Simulation summary

Compound  Space group  Theory  Formation energy from the elements [eV per atom]
InGaTe3  P2_1/c  DFT (r2SCAN)  -0.39
Ti4NiCu3  Pmm2  SevenNet-0 (machine-learned potential)  -0.21